We ran r2SCAN on the (101̄0) face of hexagonal Ga₂RhSr₆ in P6̄2m, hexagonal (thickness t = 22.9 Å) and found that its mean distance to the nearest neighbour is 3.227 Å, its distance between the film's outermost nuclei is 22.97 Å and its shortest distance between two atoms is 2.989 Å.

We ran PBEsol on the (11-20) surface of FeCo3Ni4 in R3m (6.1 Å film) and found that its mean distance to the nearest neighbour is 2.356 Å, its distance between the film's outermost nuclei is 4.929 Å and its shortest distance between two atoms is 2.310 Å.